Simulation summary

Na3In3SeS5 in P31m, at 1 GPa; PET-OMAD-S (machine-learned potential) (remark: without LO-TO splitting); top optical phonon: 279 cm-1
CsCo2P2 in I4/mmm, +1.6% uniaxial strain along [001]; r²SCAN (remark: without LO-TO splitting); top optical phonon: 391 cm-1
Cu1 In1 Mg1 Y1 in F-43m; LDA; energy of formation: -0.31 eV/atom
Cd4 Mg2 S1 Se3 Te2 in C2; GGA-PBEsol; volume: 28.9 Å³/atom
As2 S6 Ti1 in R3; BEEF-vdW; calculated band gap: 1.32 eV
ruthenium tetraphosphide (RuP$_{4}$) in C222$_{1}$; OFR2; calculated band gap: 0.83 eV; vs lab value: RuP4 (r, CdP4 type, P21/c): band gap 0.38 eV (powder, 300 to 500 K, thermal gap, twice the resistivity activation energy, resistivity vs temperature)
ordered AgZnAl$_{0.5}$Ga$_{0.5}$Te$_{3}$ in P1; LDA; energy of formation: -0.31 eV/atom
N4 Nb1 Zr3 in Pm-3m; r²SCAN; bulk modulus: 276 GPa
Cd2Zn3STe4 in R3m; r²SCAN; calculated band gap: 0.61 eV
rhodium monoboride (RhB) in P-6m2; r²SCAN; resistivity times mean free path, ρλ (along c): 25.13 10⁻¹⁶ Ω m²
Ca1 Cu2 Si1 Te4 in I-42m; r²SCAN; calculated band gap: 1.12 eV
fcc elemental ruthenium; LDA; density of states within about 0.2 eV of the Fermi level: 1.010 states/eV per atom; mean Fermi velocity: 7.194 10⁵ m/s; energy relative to the hcp structure: 118.7 meV/atom
Sn2GeSi2 in R-3m, -1.6% biaxial strain in the (0001) plane; r²SCAN (remark: without LO-TO splitting); top optical phonon: 417 cm-1
K2CaI2Br2 in Cm; SevenNet-l3i5+D3(BJ) (machine-learned potential); volume: 36.6 Å³/atom
AuNiIn in F-43m; WC; density of states within about 0.2 eV of the Fermi level: 0.681 states/eV per atom; mean Fermi velocity: 6.210 10⁵ m/s
Pt4 Si1 in I4/m; LAK; volume: 16.2 Å³/atom